Simulation summary

marcasite-type RuTe2 in Pnnm, +3.6% uniaxial strain along [100], other dimensions held by HSE06@PBE => calculated band gap 0.73 eV [expt.: unstrained RuTe2 (phase not stated): band gap 0.25 eV]
CdMnSe2 in Pm, +3% biaxial strain in the (100) plane by AM05 => mean electron mass 0.13 electron masses